According to DFT-LDA, Au3BiTe4 (C2/m) (remark: doubtful: it includes the strain energy of another functional's geometry) has an enthalpy of formation of -0.05 eV per atom.

At the r2SCAN meta-GGA level, Nb3VCN2 (Immm) shows an enthalpy of formation of -0.94 eV per atom.

At the HSE06 hybrid DFT level, La2AsTe (P4/mmm) shows an enthalpy of formation of -1.82 eV per atom.

At the SevenNet-0 (machine-learned potential) level, HfSi3C4 (P-4m2) shows an enthalpy of formation of -0.20 eV per atom.

At the optB88-vdW level, RbBaSb (P6_3/mmc) shows an enthalpy of formation of -0.92 eV per atom.

According to SCAN, InGa3PBi3 (Pmm2) (remark: doubtful: it includes the strain energy of another functional's geometry) has an enthalpy of formation of -0.03 eV per atom.

According to LAK, Ti2SnC (R3m) (remark: doubtful: it includes the strain energy of another functional's geometry) has an enthalpy of formation of -0.65 eV per atom.

At the r2SCAN+D3(BJ) level, TiTeSe2S2 (P-1) shows an enthalpy of formation of -0.70 eV per atom.